Task: estimate the r²SCAN+rVV10 result for beta-cadmium dihydroxide.
Answer: rms displacement at 298 K (Cd, c) 0.125 Å, rms displacement at 298 K (Cd, perpendicular to c) 0.089 Å, rms displacement at 298 K (O, c) 0.108 Å, rms displacement at 298 K (O, perpendicular to c) 0.106 Å, rms displacement at 298 K (H, c) 0.125 Å and rms displacement at 298 K (H, perpendicular to c) 0.225 Å

Task: estimate the r²SCAN result for Dy2SrO4 (No. 62).
Answer: rms displacement at 298 K (Sr, a) 0.081 Å, rms displacement at 298 K (Sr, b) 0.078 Å, rms displacement at 298 K (Sr, c) 0.081 Å, rms displacement at 298 K (Dy, a) 0.068 Å, rms displacement at 298 K (Dy, b) 0.059 Å and rms displacement at 298 K (Dy, c) 0.065 Å

Task: estimate the r²SCAN+U result for VCaF4 (No. 15).
Answer: rms displacement at 298 K (F, a) 0.102 Å, rms displacement at 298 K (F, b) 0.107 Å and rms displacement at 298 K (F, c) 0.103 Å

Q: What does r²SCAN give for LiCu2BP2O10H2 (No. 15)?
A: The rms displacement at 298 K (Li, a) is 0.161 Å, the rms displacement at 298 K (Li, b) is 0.132 Å, the rms displacement at 298 K (Li, c) is 0.177 Å, the rms displacement at 298 K (Cu, a) is 0.100 Å, the rms displacement at 298 K (Cu, b) is 0.081 Å and the rms displacement at 298 K (Cu, c) is 0.074 Å.

Q: What does r²SCAN give for Co5Ta3B2 (No. 127)?
A: The rms displacement at 298 K (Ta, c) is 0.051 Å, the rms displacement at 298 K (Ta, perpendicular to c) is 0.054 Å, the rms displacement at 298 K (Co, c) is 0.074 Å, the rms displacement at 298 K (Co, perpendicular to c) is 0.057 Å, the rms displacement at 298 K (B, c) is 0.064 Å and the rms displacement at 298 K (B, perpendicular to c) is 0.078 Å.

Q: What does r²SCAN give for marcasite-type osmium ditelluride?
A: The rms displacement at 298 K (Os, a) is 0.054 Å, the rms displacement at 298 K (Os, b) is 0.051 Å, the rms displacement at 298 K (Os, c) is 0.054 Å, the rms displacement at 298 K (Te, a) is 0.060 Å, the rms displacement at 298 K (Te, b) is 0.057 Å and the rms displacement at 298 K (Te, c) is 0.059 Å.

Task: estimate the r²SCAN result for Pd9Mn7 (No. 139).
Answer: rms displacement at 298 K (Mn, c) 0.076 Å, rms displacement at 298 K (Mn, perpendicular to c) 0.079 Å, rms displacement at 298 K (Pd, c) 0.078 Å and rms displacement at 298 K (Pd, perpendicular to c) 0.072 Å

Q: What does r²SCAN give for BaZrTeO6 (P-31c)?
A: The rms displacement at 298 K (O, c) is 0.105 Å and the rms displacement at 298 K (O, perpendicular to c) is 0.101 Å.